We ran DFT-r2SCAN on Al6Zr2Sc in #191 and found that its plasma frequency ωp is 4.31 eV, its root-mean-square Fermi velocity is 6.21 ×10⁵ m/s, its ρ0 × λ is 16.9 ×10⁻¹⁶ Ω m², its minimum plasma frequency is 2.60 eV, its largest principal plasma frequency is 6.50 eV and its resistivity–mean free path product along the best axis is 7.97 ×10⁻¹⁶ Ω m².